crystal & case & theory & remark & energy relative to the wurtzite film [meV per formula unit] \\
\hline
h-BN-like GaN with 8.33% In substitution on the cation sublattice, layers constrained to be planar & pinned to the wurtzite polymorph's (0001) surface mesh, biaxial in-plane strain of -3%, cation disorder from a single Ga44In4N48 SQS & HSE06 on r²SCAN+rVV10 geometries & not checked against measurements & 663.9 \\
layered hexagonal (held flat) Al0.75Sc0.25N with Hf on 6.25% of the cation sites and compensating vacancies on 2.08% of the cation sites & clamped to the wurtzite phase's (0001) plane at -1% biaxial strain, one quasi-random Al32Sc12Hf3N48 cell & r²SCAN+rVV10 & not checked against measurements & 254.5 \\